First-principles data

Ca4MgTe5 [Immm], under biaxial strain of +2% in the (001) plane
functional: HSE
calculated smallest direct gap: 2.465 eV

TaPtTl [F-43m]
functional: r²SCAN
formation energy: -0.14 eV per atom